C32H20Cl4F6N4NiS2 in P-1 was studied in r²SCAN+rVV10, where its shortest Ni–C distance equals 1.83 angstrom.